Calculated properties

CoAu3Cu2Sn6 (space group P-3m1), (10-10) surface, 3.6 Å film by r2SCAN (remark: doubtful: it includes the strain energy of another functional's geometry) => γ_surf 0.7 J m-2
NbGa3 (space group No. 139), (100) face, 9.4-Å-thick slab by PBE (remark: doubtful: it includes the strain energy of another functional's geometry) => γ_surf 1.5 J m-2
Mg2PCl (space group No. 156), (11-20) face, 7.9-Å-thick slab by SevenNet-l3i5 (machine-learned potential) => γ_surf 0.5 J m-2
IrCu2Al3 (space group Cmmm), (010) surface, 12.5 Å film by r2SCAN (remark: doubtful: it includes the strain energy of another functional's geometry) => γ_surf 1.4 J m-2